DFT results

[DFT (r2SCAN)] Ca2CdP2 (Cmc21): mean on site force constant (Ca) = 74 N/m, mean on site force constant (Cd) = 97 N/m, mean on site force constant (P) = 105 N/m
[DFT (r2SCAN)] BaPd5 (P6/mmm): mean on site force constant (Ba) = 67 N/m, mean on site force constant (Pd) = 116 N/m
[r2SCAN+rVV10] MgZnSe2 (P3m1): mean on site force constant (Mg) = 110 N/m, mean on site force constant (Zn) = 90 N/m, mean on site force constant (Se) = 126 N/m
[DFT (r2SCAN)] Cs2ThF6 (Immm): mean on site force constant (Cs) = 40 N/m, mean on site force constant (Th) = 353 N/m, mean on site force constant (F) = 77 N/m
[DFT (r2SCAN)] Zr2O(AsO4)2 (Cmce): mean on site force constant (Zr) = 359 N/m, mean on site force constant (As) = 811 N/m, mean on site force constant (O) = 276 N/m
[DFT (r2SCAN)] Pr2Sn2O7 pyrochlore: mean on site force constant (Pr) = 205 N/m, mean on site force constant (Sn) = 404 N/m, mean on site force constant (O) = 193 N/m
[DFT (r2SCAN)] ullmannite-type BiIrSe: mean on site force constant (Bi) = 202 N/m, mean on site force constant (Ir) = 228 N/m, mean on site force constant (Se) = 169 N/m
[DFT (r2SCAN)] Na2PtF6 (P321): mean on site force constant (Na) = 57 N/m, mean on site force constant (Pt) = 875 N/m, mean on site force constant (F) = 152 N/m